Simulation summary

cubic scandium oxide, Ta substitutional on Sc (Ta_Sc), substitutional on Wyckoff letter d (multiplicity 24), surrounded by 6 oxygen atoms averaging 2.12 Å away; DFT (r2SCAN) (remark: this charge state isn't settled); Bader charge of the Ta atom (defect charge -2): 1.50 e